First-principles data

Compound; Space group; Case; Theory; Remark; Result
Pb₂CdSnSe₂S₂; Pm; 1/1 SL; PBEsol; -; energy of formation -0.49 eV/atom
Sr₄RhAu; Pmmn; 2/2 SL; MS-B86bl; -; density of states within about 0.4 eV of the Fermi level 0.408 states/eV per atom
RuWCo₂; Pmm2; 1/1 SL; PBEsol; -; "density of states within about 0.4 eV of the Fermi level 0.986 states/eV per atom; spin polarisation near the Fermi level 1.84 %; largest spin moment on one atom 0.121 μB"
Hf₂RhAu₃; P4mm; -; PBEsol; -; volume 17.5 Å³/atom
phi-AgIn₂; I4/mcm; -; HSE06; -; density of states within about 0.4 eV of the Fermi level 0.342 states/eV per atom
LiTaFeSn; F-43m; -; PBEsol; -; volume 14.1 Å³/atom
YBiO3; P3m1; 1 + 1 superlattice; MS1; -; mean electron mass 0.50 m_e
Rb₂ZrBr₆; Fm3̄m; -; LDA; doubtful; hole mass (harmonic mean over directions) 0.905 m_e